Calculated properties

Ag3Pd in Pm-3m by EAM (force field) => energy of mixing from Ag and Pd in the Fm-3m structure 60.54 meV/atom